First-principles data

4H-silicon carbide, S_C-Ti_Si associate, 4H, charge 0, spin 1, on quasi-cubic C and Si sites, C3v symmetry by DD-PBE0 on HSE06 geometries → total spin population on the C atoms 0.31 electrons, total spin population on the S atoms 0.12 electrons, total spin population on the Si atoms 0.40 electrons, total spin population on the Ti atoms 1.17 electrons
cuprite (cuprous oxide), V_Cu defect, μ_tot(q = 0) = 1 μB, μ_tot(q = -1) = 0 μB, q = 0 in a metastable atomic configuration by DD-r2SCAN → acceptor ionization energy (-/0) 0.44 eV, Ec − ε(-/0) 1.71 eV